We ran LDA on a two-dimensional (2D) nanosheet of plumbous oxide in Pmn2_1, No. 31 (1-layer-thick film) (remark: doubtful) and found that its hole mass (harmonic mean over directions) is 0.571 m_e.
When Al3In in I4/mmm is calculated with GGA-PBEsol, the density of states within about 0.4 eV of the Fermi level is 0.407 states/eV per atom.
We ran HSE on a (110)-oriented film of indium monobismuthide (ca. 10 Å thick, outermost bismuth exchanged for arsenic) and found that its electron affinity is 4.45 eV.
We ran GGA-PBEsol on the (0001) surface of delta-Al3Ni2 in P-3m1 (14.6 Å film) and found that its density of states within about 0.2 eV of the Fermi level is 0.259 states/eV per atom.
When SnSSe in P1 is calculated with MACE-MPA-0 (machine-learned potential), the volume is 31.1 Å³ per atom.
We ran r²SCAN on W2CTa in R-3m, No. 166 and found that its lattice constant a is 3.033 Å and its lattice constant c is 21.15 Å.
We ran GGA-PBE on the (111) surface of PdRu3 intermetallic in Pm-3m, No. 221 (slab thickness = 17.5 Å) and found that its work function is 5.03 eV.
We ran MACE-MPA-0 (machine-learned potential) on Al4NAs2P in Pmm2, No. 25 and found that its volume is 18.8 Å³ per atom.
We ran GGA-PBE on WTaGe2Si2 in Amm2, No. 38 (remark: doubtful: it includes the strain energy of another functional's geometry) and found that its formation energy is -0.18 eV per atom.
We ran GGA-PBEsol on Al substituting for Sn in Ni4AuCuSn2 in R-3m (1 in 8) and found that its substitution energy is -0.79 eV.
We ran RPBE on the (001) SnGeO4 surface in P2_1/c, No. 14 (slab thickness = 4.9 Å) and found that its electron affinity is 5.97 eV.
We ran LDA on Cl substituting for S (site 3 of 3) in TiMoS3Se in P3m1 (1 in 12) and found that its substitution energy is -0.91 eV.